HSE06 gives the (Zr_Hf + Ta_Hf) complex in monoclinic hafnium(IV) oxide in P21/c (charge -1, spin 1, about C1 symmetry, nucleus: Hf with 7 O at 2.04 to 2.26 Å, 3.4 Å from the atom with the most spin) (remark: hardly checked against measurements for such a metal; the isotropic part lacks core polarization) an isotropic ¹⁷⁷Hf hyperfine coupling a of 6.43 MHz and an axial ¹⁷⁷Hf hyperfine coupling b (A∥ = a + 2b) of -0.13 MHz.